Crystal; Symmetry; Method; Result
Hf₃CoRu₂; P4/mmm; DFT-r2SCAN; states at the Fermi level 0.38 per eV per atom
AgRh₂Te₄; Fd3̄m; r2SCAN+rVV10; "permittivity at 633 nm (ε1) 8.2; permittivity at 633 nm (ε2) 18"
PbMgI₄; C2/m; r2SCAN+rVV10; "mean Bader charge (Pb) 0.98 e; mean Bader charge (Mg) 1.68 e; mean Bader charge (I) -0.67 e"
YPd₄AuAl₂; I4/mmm; DFT-r2SCAN; "nearest neighbours (Pd–Al) 2.57 Å; nearest neighbours (Y–Au) 2.97 Å"